| Crystal | System | Functional | Result |
|---|---|---|---|
| Al2O3 | struck Al lattice atom, corundum structure, PKA coordinated by 6 O, 190-atom supercell, T = 0 K, recoil toward a neighbor about 3° off that bond axis, 3° from the direction to a bonded neighbor, 115° from the c axis, impact parameter 0.1 Å with the O atom 1.9 Å ahead | r2SCAN molecular dynamics | max. PKA displacement (E_PKA = 39.1 eV) 1.13 angstrom; max. PKA displacement (E_PKA = 42.8 eV) 1.16 angstrom |
| (101) surface of α-cristobalite SiO2 with 4.9 Q³ silanols per nm² | reaction O-AlMe2* + NH2 → O-AlMe(CH2)* + NH3 (hydrogen abstraction by a radical; following O-H* + AlMe3 → O-AlMe2* + CH4; the grafted Al is bonded to one O and one OH of the surface), 1.63 nm² supercell | r2SCAN+rVV10 | vacuum-referenced highest occupied level of the unreacted slab -6.67 eV; E_LUMO of the slab vs. vacuum (before the step) -1.56 eV; Δμ⊥ per cell (TS minus unreacted surface, positive toward vacuum) 0.29 e Å |